First-principles data

r2SCAN+rVV10 run on monoclinic CuF2 finished: formation enthalpy = -1.85 eV per atom [observed: formation enthalpy = -542.7 kJ/mol, or -1.875 eV/atom (298 K)]
r²SCAN run on cubic BeFe2Si (No. 225), spin polarisation off finished: formation enthalpy = -0.13 eV per atom
r²SCAN run on orthorhombic Ge3LaY (No. 63) finished: formation enthalpy = -0.82 eV per atom
GGA-PBE run on cubic AsIrSe (No. 198) finished: formation enthalpy = -0.50 eV per atom
r²SCAN run on orthorhombic ClK2O7 (No. 31) finished: formation enthalpy = -0.69 eV per atom
rev-vdW-DF2 run on rhombohedral KPt2Se3 (No. 166) finished: formation enthalpy = -0.61 eV per atom
r2SCAN+rVV10 run on MnTe (P21/m) finished: formation enthalpy = -0.53 eV per atom [observed: MnTe (P63/mmc): formation enthalpy = -108.7 kJ/mol, or -0.5633 eV/atom (298 K)]
r2SCAN+rVV10 run on orthorhombic C4F4Ge (No. 18) finished: formation enthalpy = -1.39 eV per atom
r²SCAN run on monoclinic Li2O5Si2 (No. 15) finished: formation enthalpy = -2.83 eV per atom [observed: Li2O5Si2 (phase not stated): formation enthalpy = -586.8 kcal/mol, or -2.827 eV/atom (single crystal, 298 K)]
r2SCAN+U run on triclinic CoSeO3·H2O (No. 2) finished: formation enthalpy = -1.07 eV per atom
r2SCAN+U run on Li2Fe3RuO8 (P4332) finished: formation enthalpy = -1.70 eV per atom
r2SCAN+U run on monoclinic Fe2O3 (No. 8) finished: formation enthalpy = -1.61 eV per atom [observed: Fe2O3 (hematite, R-3c): formation enthalpy = -830.5 kJ/mol (298 K)]